{"compound": "BaAgSeF", "space_group": "P4/nmm", "system": "(100) surface, 8.6 Å film", "method": "optPBE-vdW", "E_vac − E_VBM [eV]": 4.0}
{"compound": "Cd2Zn3Se5", "space_group": "R3m", "system": "(11-20) surface, 8.2 Å film", "method": "HSE06", "E_vac − E_VBM [eV]": 6.3}
{"compound": "(100) S5TeZn6 surface", "space_group": "C2", "system": "11.6 Å thick film", "method": "HISS", "E_vac − E_VBM [eV]": 6.6}
{"compound": "(110) Ag2CdS2Se2Si surface", "space_group": "Fmm2", "system": "14.1 Å thick film", "method": "optPBE-vdW", "E_vac − E_VBM [eV]": 6.0}
{"compound": "(100) CuIrS2 surface", "space_group": "C2/m", "system": "11.7 Å thick film", "method": "r2SCAN", "E_vac − E_VBM [eV]": 4.2}
{"compound": "(001) Br4HgTl2 surface", "space_group": "C2/m", "system": "7.7 Å thick film", "method": "TASK", "E_vac − E_VBM [eV]": 6.2}
{"compound": "(010) MoN3Y surface", "space_group": "P2_1/m", "system": "7.3 Å thick film", "method": "TASK", "E_vac − E_VBM [eV]": 4.0}
{"compound": "ScSCl", "space_group": "Pmmn", "system": "sheet, 1 layer", "method": "HSE06+D3", "E_vac − E_VBM [eV]": 7.4}
{"compound": "Hf3SSe9Zr2", "space_group": "Cm", "system": "two-dimensional structure, 1L", "method": "HSE06+D3", "E_vac − E_VBM [eV]": 6.2}
{"compound": "(11-20) F6MnSr surface", "space_group": "R-3m", "system": "7.1 Å thick film", "method": "r2SCAN", "E_vac − E_VBM [eV]": 9.2}
{"compound": "(100) HfO6ScTa surface", "space_group": "P4_2nm", "system": "9.6 Å thick film", "method": "HSEsol", "E_vac − E_VBM [eV]": 8.9}
{"compound": "(11-20) AlAs2B surface", "space_group": "R3m", "system": "3.7 Å thick film", "method": "HISS", "E_vac − E_VBM [eV]": 6.1}
{"compound": "Rb2ReCl6", "space_group": "Fm-3m", "system": "(111) surface, 5.7 Å film", "method": "PBEsol", "remark": "not the ground state", "E_vac − E_VBM [eV]": 5.2}
{"compound": "Bi2GaSb3Te9", "space_group": "Cm", "system": "two-dimensional structure, 1L", "method": "N12", "remark": "doubtful", "E_vac − E_VBM [eV]": 4.7}
{"compound": "(100) Br2Cl4Cs2Sn surface", "space_group": "I4/mmm", "system": "15.0 Å thick film", "method": "LDA", "E_vac − E_VBM [eV]": 6.9}
{"compound": "Mo2STe3", "space_group": "C2/m", "system": "two-dimensional structure, 1L", "method": "rVV10", "remark": "doubtful", "E_vac − E_VBM [eV]": 5.3}
{"compound": "(010) Ca2O6PbSn surface", "space_group": "P2_1/c", "system": "5.8 Å thick film", "method": "r2SCAN", "E_vac − E_VBM [eV]": 6.0}
{"compound": "Ta2TiO6", "space_group": "P42/mnm", "system": "(001) surface, 8.9 Å film", "method": "r²SCAN+rVV10", "E_vac − E_VBM [eV]": 4.4}
{"compound": "(110) Ba2MnO6Po surface", "space_group": "Fm-3m", "system": "5.8 Å thick film", "method": "HSE06", "remark": "not the ground state", "E_vac − E_VBM [eV]": 5.9}
{"compound": "(11-20) HgS4Zn3 surface", "space_group": "P3m1", "system": "7.7 Å thick film", "method": "LDA", "E_vac − E_VBM [eV]": 6.1}
{"compound": "(001) HgRbSbSe3 surface", "space_group": "P2_1/c", "system": "4.2 Å thick film", "method": "r2SCAN", "E_vac − E_VBM [eV]": 4.8}
{"compound": "(010) CdHRb2Sb surface", "space_group": "P2_1/m", "system": "9.4 Å thick film", "method": "vdW-DF2", "E_vac − E_VBM [eV]": 3.3}
{"compound": "(010) BaBi2O6 surface", "space_group": "Fddd", "system": "6.1 Å thick film", "method": "PBEsol", "E_vac − E_VBM [eV]": 6.2}
{"compound": "(11-20) CdSe2Te3Zn4 surface", "space_group": "R3m", "system": "8.4 Å thick film", "method": "r2SCAN", "E_vac − E_VBM [eV]": 5.7}